First-principles data

PBEsol run on H grain-boundary diffusion in the Σ = 11 (113)[1-10] symmetric tilt GB of FCC Rh (remark: the same calculation in r2SCAN missed its lab check) finished: segregation energy relative to the most stable site in bulk Rh (negative = favourable) = -0.18 eV